Calculated properties

MoSi2 (I4/mmm), C11b structure, under a constant hydrostatic tension of 2 GPa, in shear on (110) along [1-11], other stresses relaxed, stress and strain counted from the hydrostatic state | RPBE (remark: not checked against measurements) | theoretical strength in shear τth (first local maximum of the Cauchy stress): 26.4 GPa | γ_eng at τ_peak: 24.5 %
ZnO (zinc monoxide) (P63mc, No. 186), B4 structure, fully relaxed (pure) shear in the (11-20)[0001] system | GGA-PBEsol (remark: the same calculation in r2SCAN missed its lab check; in r2SCAN an instability sets in before the peak) | theoretical strength in shear τth (first local maximum of the Cauchy stress): 9.83 GPa
SiC (carborundum) (P63mc, No. 186), 4H, relaxed (pure) shear in the (11-20)[0001] system | GGA-PBEsol (remark: the same calculation in r2SCAN missed its lab check; in r2SCAN an instability sets in before the peak; the crystal gives way abruptly) | theoretical strength in shear τth (first local maximum of the Cauchy stress): 37.9 GPa
Si (elemental silicon) (Fd-3m, No. 227), ordered alloy formed by replacing 1 out of every 16 Si atoms with Sn, neutral Si15Sn supercell, space group F-43m, (111)[11-2] shear, all other stress components relaxed | GGA-PBEsol (remark: not checked against measurements; earlier instabilities weren't tested) | theoretical strength in shear τth (first local maximum of the Cauchy stress): 5.93 GPa | γ_eng at τ_peak: 28 % | Δτ_ideal/τ_ideal(pure host): -11.5 %